Computed values

Compound, Symmetry, System, Functional, Remark, Result
amorphous InZnO_x (In/Zn = 1/5), -, "O atom (bonded to 4 Zn; 2.98 Å from the defect) (the higher in coupling of 2 such) at interstitial H (charge -1; as a hydroxyl; nearest metals Zn at 2.3 Å, Zn at 2.5 Å, Zn at 2.5 Å, Zn at 2.5 Å and In at 2.8 Å)", DFT-r2SCAN, "such values missed their lab check; a learned potential made the glass; it may ionize in a larger cell; metals trap two of the electrons, and in HSE06 such forms are almost never as stable as charge +1; includes a lasting rearrangement of the glass", quadrupole coupling C_Q of ¹⁷O 2.03 MHz; field-gradient asymmetry η 0.89
HfO2 (hafnium dioxide), "Pca21, orthorhombic", "complex formed by substitutional F on the O site and substitutional Y on the Hf site (F_O–Y_Hf), charge +1, spin 1/2, on the O site with 3 Hf at a mean 2.10 Å, about C1 symmetry, nucleus: Hf with 7 O at 2.09 to 2.23 Å, 2.12 Å from the atom with the most spin", DFT-HSE06, the electron may be partly the host's own; the isotropic part lacks core polarization, isotropic ¹⁷⁷Hf hyperfine coupling a -18.8 MHz; axial ¹⁷⁷Hf hyperfine coupling b (A∥ = a + 2b) -0.66 MHz
amorphous GaZnO_x (Ga/Zn = 2/1), -, "Ga atom (bonded to 5 O at 1.82 to 2.22 Å), sample 3, generated by quenching, no defect introduced", DFT-r2SCAN, such values missed their lab check; a learned potential made the glass, quadrupole coupling C_Q of ⁷¹Ga -18.8 MHz; field-gradient asymmetry η 0.82
wurtzite AlN, P63mc, "Ca on Al's site next to Zn on Al's site, charge -1, spin 1/2, about Cs symmetry, nucleus: Al with 4 N at 1.87 to 1.90 Å, 4.5 Å from the atom with the most spin, mean of 2 alike", r2SCAN on HSE06 geometries, -, quadrupole coupling eQVzz/h of ²⁷Al 2.43 MHz; net spin on the atom (in its Voronoi cell) 0.004 electrons